With harmonic transition-state theory on r2SCAN+rVV10//rev-vdW-DF2, we obtain for HCHO(ads) → CH$_{2}$(ads) + O(ads) on Ru(0001) at a CH$_{2}$CHCHCH$_{2}$ precoverage of 2.0 nm⁻² (cell cross-section 1.02 nm^2) (remark: the same calculation in rev-vdW-DF2 missed its lab check on clean surfaces' barriers) a log₁₀ of the forward rate constant k$_{f}$ (s⁻¹) at 200 °C of 2.4, a log₁₀ of the forward rate constant k$_{f}$ (s⁻¹) at 300 °C of 4.3, a log₁₀ of the forward rate constant k$_{f}$ (s⁻¹) at 400 °C of 5.7 and a common logarithm of the rate constant of the back reaction in s⁻¹ per site, at 300 °C and unit coverages of -4.7. Calculations on F on O's site next to interstitial H in HfZrO4 [Pc] (on the O site with 1 Hf + 2 Zr neighbours at a mean 2.11 Å, net spin 1 μB at charge +1 and 0 μB at charge 0, in a metastable form at charge 0) with HSE06 (remark: one charge is never the lowest (negative U); the host also self-traps holes; such energies were too low in their lab check) yield a vertical emission energy for radiative capture of a hole by the defect in charge state 0 of 3.88 eV.